First-principles data

Mn-Ru-Au-Al compound MnRuAuAl (F-43m, cubic) by r2SCAN+SOC → D(E) averaged from about 0.2 eV below to about 0.2 eV above EF 0.401 states/eV per atom, maximum local spin moment 3.894 μ_B, maximum magnitude of the site-projected orbital moment 0.034 μ_B
MnP-type NiSi, (001)-plane biaxial strain: +3% by HSE06 → D(E) averaged from about 0.2 eV below to about 0.2 eV above EF 0.191 states/eV per atom, strain energy Es 20.34 meV/atom, mean biaxial stress (tension positive) 8.132 GPa
Ca2IrInN (calcium iridium indium nitride) (P4/mmm, tetragonal) by HSE06 → D(E) averaged from about 0.2 eV below to about 0.2 eV above EF 0.460 states/eV per atom, Hill-averaged shear modulus GH 33.93 GPa, aggregate Young's modulus Y (VRH) 89.04 GPa, C11 117.0 GPa, C12 7.62 GPa, C13 62.95 GPa
FeB-type TiSi (Pnma, orthorhombic) by LDA → D(E) averaged from about 0.2 eV below to about 0.2 eV above EF 0.291 states/eV per atom